Simulation summary

Q: What does DFT-r2SCAN give for Th2Ge (I4/mcm, No. 140)?
A: The reflectivity at 450 nm is 63 %, the reflectivity at 550 nm is 63 %, the reflectivity at 633 nm is 63 % and the reflectivity at 650 nm is 64 %.

Q: What does DFT-r2SCAN give for Ru2ZrSn (P4/mmm, No. 123)?
A: The reflectivity at 450 nm is 48 %, the reflectivity at 550 nm is 48 %, the reflectivity at 633 nm is 48 % and the reflectivity at 650 nm is 48 %.

Task: estimate the DFT-r2SCAN result for YRu4P3 (P4/mmm, No. 123).
Answer: reflectivity at 450 nm 48 %, reflectivity at 550 nm 46 %, reflectivity at 633 nm 42 % and reflectivity at 650 nm 42 %

Task: estimate the DFT-r2SCAN result for CaYbNi4Ge2 (P-6m2, No. 187).
Answer: reflectivity at 450 nm 45 %, reflectivity at 550 nm 45 %, reflectivity at 633 nm 54 % and reflectivity at 650 nm 56 %

Q: What does DFT-r2SCAN give for SrMn2Pt3 (P6/mmm, No. 191)?
A: The reflectivity at 450 nm is 52 %, the reflectivity at 550 nm is 54 %, the reflectivity at 633 nm is 60 % and the reflectivity at 650 nm is 59 %.

Q: What does r2SCAN+U give for YNi7O12 (Im-3)?
A: The reflectivity at 450 nm is 30 %, the reflectivity at 550 nm is 25 %, the reflectivity at 633 nm is 30 % and the reflectivity at 650 nm is 32 %.

Task: estimate the DFT-r2SCAN result for TiTa2Nb (Fm-3m).
Answer: reflectivity at 450 nm 47 %, reflectivity at 550 nm 43 %, reflectivity at 633 nm 49 % and reflectivity at 650 nm 53 %

Task: estimate the DFT-r2SCAN result for LaCo2Ga2 (I4/mmm).
Answer: reflectivity at 450 nm 43 %, reflectivity at 550 nm 53 %, reflectivity at 633 nm 62 % and reflectivity at 650 nm 63 %

Q: What does DFT-r2SCAN give for ordered Mg0.5Zn0.5Pd2 (C2/m, No. 12)?
A: The reflectivity at 450 nm is 51 %, the reflectivity at 550 nm is 57 %, the reflectivity at 633 nm is 61 % and the reflectivity at 650 nm is 61 %.

Task: estimate the DFT-r2SCAN result for MnZr2N3 (Immm, No. 71).
Answer: reflectivity at 450 nm 36 %, reflectivity at 550 nm 42 %, reflectivity at 633 nm 40 % and reflectivity at 650 nm 38 %

Task: estimate the r2SCAN+rVV10 result for PdIrTe4 (P2/m, No. 10).
Answer: reflectivity at 450 nm 53 %, reflectivity at 550 nm 59 %, reflectivity at 633 nm 60 % and reflectivity at 650 nm 60 %

Q: What does DFT-r2SCAN give for Sc2Pd2Ga (Immm, No. 71)?
A: The reflectivity at 450 nm is 39 %, the reflectivity at 550 nm is 44 %, the reflectivity at 633 nm is 54 % and the reflectivity at 650 nm is 55 %.

Task: estimate the DFT-r2SCAN result for GdPt2Sn (P63/mmc, No. 194).
Answer: reflectivity at 450 nm 37 %, reflectivity at 550 nm 39 %, reflectivity at 633 nm 48 % and reflectivity at 650 nm 51 %

Task: estimate the r2SCAN+rVV10 result for rocksalt thorium monoselenide.
Answer: reflectivity at 450 nm 21 %, reflectivity at 550 nm 64 %, reflectivity at 633 nm 76 % and reflectivity at 650 nm 77 %

Q: What does DFT-r2SCAN give for Sr2Ir2AlSi (P4mm, No. 99)?
A: The reflectivity at 450 nm is 34 %, the reflectivity at 550 nm is 46 %, the reflectivity at 633 nm is 48 % and the reflectivity at 650 nm is 49 %.

Q: What does DFT-r2SCAN give for TiCuZnIn (Pmmm)?
A: The reflectivity at 450 nm is 43 %, the reflectivity at 550 nm is 39 %, the reflectivity at 633 nm is 47 % and the reflectivity at 650 nm is 49 %.